Simulation summary

We ran DFT-HSE06 on MgYSn2 (P4/mmm, No. 123) and found that its lowest q = 0 optical phonon frequency ν_opt (minus sign if imaginary) is 84.97 cm⁻¹.
When In2GaP2As (Cm, No. 8) is calculated with DFT-r2SCAN, the lowest q = 0 optical phonon frequency ν_opt (minus sign if imaginary) is 62.58 cm⁻¹, the orientation-averaged phonon thermal conductivity at 300 K is 25.01 W/(m K) and the direction-averaged lattice contribution to the thermal conductivity at 300 K with every element isotopically pure is 25.20 W/(m K).